crystal  space group  system  functional  remark  E_surf [J/m2]
rhombohedral Lu2W3O12 (lutetium tungstate)  R-3c  (01-12) slab  DFT (r2SCAN)  -  0.42
Fe3Al2Si3  P-1  (10-2) surface, no spin  DFT (r2SCAN)  -  2.10
rhombohedral Sc2Pd6B (01-12) surface  R-3m  -  DFT (r2SCAN)  -  1.68
orthorhombic Y7Co6Al5 (012) surface  Pmn2_1  -  DFT (r2SCAN)  -  1.28
tetragonal BeCdSn2As4 (114) surface  I-42m  -  r2SCAN+rVV10  may be polar  0.86
KIr2PtGa4  P4/mmm  (101) surface  DFT (r2SCAN)  -  0.66
orthorhombic Ta3VP4 (112) surface  Pmm2  -  DFT-PBEsol  -  2.46
Zr3P  P42/n  (120) surface  DFT (r2SCAN)  -  1.87
monoclinic InGa3Ge2S2 (012) surface  Pc  -  DFT (r2SCAN)  -  0.56
hexagonal Ca23HgSb8(BO3)8 (0001) surface  P-6m2  -  DFT (r2SCAN)  may be polar  0.93
rhombohedral BaCaTe2 (10-14) surface  R-3m  -  r2SCAN+rVV10  -  0.41
orthorhombic MgZnF4 (201) surface  Cmcm  -  DFT (r2SCAN)  -  0.41
cubic IrAlGe (110) surface  F-43m  -  DFT (r2SCAN)  -  1.30
monoclinic Cu16Ta9Nb6WO48 (021) surface  C2  -  DFT (r2SCAN)  -  0.69
orthorhombic HfIn (010) surface  Cmcm  -  DFT-PBEsol  -  1.16
beta-sulphur trioxide (100) surface  -  -  DFT (r2SCAN)  -  0.03